Simulation summary

Compound & Symmetry & Functional & Formation energy [eV/atom] \\
\hline
Ba6 Ni3 O10 & Immm, #71 & r2SCAN meta-GGA & -2.24 \\
LuMn2Al4 & I4/mmm & r2SCAN meta-GGA & -0.34 \\